Simulation summary

| formula | symmetry | case | theory | work function [eV] |
|---|---|---|---|---|
| MgNiP | P4/nmm, #129 | (100)-oriented surface, 7.5 Å thin film | r²SCAN+rVV10 | 4.29 |